We ran DFT (r2SCAN) on a neutral Ge antisite on the Rh site in triclinic Y3RhGe3 (P-1) (supercell of 28 atoms) and found that its mean outward shift of the defect site's first shell of neighbours is 0.015 Å and its largest shift of a host atom is 0.352 Å. We ran DFT (r2SCAN) on a neutral vacant Mg site in monoclinic Mg2Pb3S4Se (C2/m) (supercell of 30 atoms) and found that its mean outward shift of the defect site's first shell of neighbours is 0.199 Å and its largest shift of a host atom is 0.209 Å. When a neutral Te vacancy (site 2 of 3) in Pb4GeTe5 (C2/m) (30-atom cell) is calculated with DFT (r2SCAN), the mean outward shift of the defect site's first shell of neighbours is -0.170 Å and the largest shift of a host atom is 0.424 Å. When a neutral As vacancy in Ga2Al2P3As (Pm) (32-atom cell) is calculated with DFT (r2SCAN), the mean outward shift of the defect site's first shell of neighbours is -0.186 Å and the largest shift of a host atom is 0.416 Å. We ran DFT (r2SCAN) on a neutral vacant Ba site (next to 3 Ag and 4 Cu) in orthorhombic Ba4Ag3Cu (Pmm2) (supercell of 32 atoms) and found that its mean outward shift of the defect site's first shell of neighbours is 0.064 Å and its largest shift of a host atom is 0.231 Å. We ran DFT (r2SCAN) on a neutral Sn antisite on the Ge site (site 1 of 2) in orthorhombic ordered Sn0.25Si0.25Ge0.5 (C222) (supercell of 24 atoms) and found that its mean outward shift of the defect site's first shell of neighbours is 0.117 Å and its largest shift of a host atom is 0.140 Å. We ran DFT (r2SCAN) on a neutral vacant Ge site in monoclinic SnGe2SiO8 (P2/m) (supercell of 48 atoms) and found that its mean outward shift of the defect site's first shell of neighbours is 0.091 Å and its largest shift of a host atom is 0.136 Å. We ran DFT (r2SCAN) on a neutral Al antisite on the C site in trigonal AlNbCN (P3m1) (supercell of 36 atoms) and found that its mean outward shift of the defect site's first shell of neighbours is 0.401 Å and its largest shift of a host atom is 0.571 Å. When a neutral vacant Y site (12-fold site) in hexagonal Y6RuSb2 (P-62m) (supercell of 27 atoms) is calculated with DFT (r2SCAN), the mean outward shift of the defect site's first shell of neighbours is -0.056 Å and the largest shift of a host atom is 0.421 Å. We ran r2SCAN+D3(BJ) on a neutral Zr-on-Hf antisite (site 1 of 3) in Hf3Zr2SSe9 (P3m1) (45-atom cell) and found that its mean outward shift of the defect site's first shell of neighbours is 0.020 Å and its largest shift of a host atom is 0.028 Å. When a neutral vacant Si site (14-fold site) in orthorhombic Ti3TaGe2Si6 (C222) (supercell of 24 atoms) is calculated with DFT (r2SCAN), the mean outward shift of the defect site's first shell of neighbours is -0.030 Å and the largest shift of a host atom is 0.106 Å. We ran DFT (r2SCAN) on a neutral Pt antisite on the Sb site (site 2 of 3) in tetragonal Sr2PtNi3Sb4 (P-4m2) (supercell of 30 atoms) and found that its mean outward shift of the defect site's first shell of neighbours is -0.013 Å and its largest shift of a host atom is 0.116 Å. When a neutral Rh antisite on the Hf site in cubic HfRh2Zn (Fm-3m) (supercell of 32 atoms) is calculated with DFT (r2SCAN), the mean outward shift of the defect site's first shell of neighbours is -0.027 Å and the largest shift of a host atom is 0.041 Å. When a neutral Cu antisite on the Sc site (9-fold site) in monoclinic Sc2Cu2Si3 (P2_1/m) (supercell of 28 atoms) is calculated with DFT (r2SCAN), the mean outward shift of the defect site's first shell of neighbours is -0.013 Å and the largest shift of a host atom is 0.115 Å. When a neutral La vacancy (site 3 of 5) in La12Y3Sc (P4/mmm) (32-atom cell) is calculated with DFT (r2SCAN), the mean outward shift of the defect site's first shell of neighbours is 0.023 Å and the largest shift of a host atom is 0.262 Å.